crystal & symmetry & case & theory & remark & ionization energy [eV] \\
\hline
BaZn$_2$Bi$_2$ & No. 164 & (10-11) surface, 3.6 Å thick layer & PBEsol & - & 3.91 \\
Pb$_4$SSe$_2$Te & No. 160 & (11-20) surface, 10.8 Å thick layer & revTPSS & - & 4.64 \\
RuInO4 & P2/c & (001) surface, 7.8 Å film & HSEsol & not the ground state & 6.70 \\
HgTeSe$_2$ & No. 12 & 2D sheet, 1L & rVV10 & - & 5.60 \\
RbK4F5(110) surface & C2/m, #12 & 10.8 Å thin film & PBEsol & - & 5.39 \\
Mg2Zn2S3Te & Cm & (010) surface, 10.0 Å film & r2SCAN-L & - & 5.89 \\
MnSe$_2$O$_5$ & No. 15 & (001) surface, 7.6 Å thick layer & r2SCAN+rVV10 & - & 5.25 \\
CuSnSbSe$_3$ & No. 11 & (110) surface, 10.7 Å thick layer & SCAN+rVV10 & - & 4.84 \\
BeCu2I4 & I-42m & (101) surface, 10.5 Å film & r2SCAN+D4 & - & 5.42 \\
PbAt$_2$ & No. 186 & 2D sheet, 2 layers thick & mBEEF & - & 6.14 \\
CaLa$_2$ZrO$_6$ & No. 148 & (10-10) surface, 3.4 Å thick layer & PBEsol & - & 4.61 \\
Ga3AlP3Sb & R3m & (11-20) surface, 4.0 Å film & sX-LDA & - & 5.94 \\
CsPdBr3 & C2/m & (010) surface, 21.4 Å film & LDA & - & 6.21 \\
LaCuS$_2$ & No. 156 & (11-20) surface, 8.1 Å thick layer & HSE06 & - & 4.75 \\
Bi$_2$Se$_2$Te & No. 160 & 2D sheet, 1L & TASK & doubtful & 5.62 \\
Ag2S & P212121 & (001) surface, 3.5 Å film & HSE06 & - & 4.97 \\